First-principles data

[DFT-PBEsol] Sn2Ge5Si (R3m), neutral Si vacancy, 32-atom cell, from the pure elements: formation energy = 1.28 eV
[PBE+D3(BJ)] In5AlP6 (P1, triclinic), neutral antisite aluminum on the indium sublattice (site 3 of 5), 24-atom simulation cell, with respect to the elemental phases (remark: doubtful: it includes the strain energy of another functional's geometry): formation energy = -0.78 eV
[PET-OMat-S (machine-learned potential)] rocksalt magnesium monosulfide (Fm-3m, cubic), neutral missing sulfur atom, 54-atom simulation cell, Mg-rich chemical potentials: formation energy = 1.50 eV
[PBE+D3(BJ)] Sn2SSe3 (P-1, triclinic), neutral missing selenium atom (site 3 of 3), 24-atom simulation cell, with respect to the elemental phases: formation energy = 1.38 eV
[DFT-PBE] beta-disodium disulfide, neutral antisite sulfur on the sodium sublattice (site 2 of 2), 32-atom simulation cell, Na-rich chemical potentials (remark: doubtful: it includes the strain energy of another functional's geometry): formation energy = 4.81 eV
[DFT (LDA)] In3GaSe4 (P3m1), neutral Ga vacancy, 32-atom cell, from the pure elements (remark: doubtful: it includes the strain energy of another functional's geometry): formation energy = 2.17 eV
[vdW-DF] ZrSeTe (P3m1, trigonal), neutral missing tellurium atom, 27-atom simulation cell, with respect to the elemental phases (remark: doubtful: it includes the strain energy of another functional's geometry): formation energy = 2.02 eV
[DFT-r2SCAN] MgNiO2 (R-3m, rhombohedral), neutral hydrogen interstitial, 28-atom simulation cell, with respect to the elemental phases: formation energy = 2.23 eV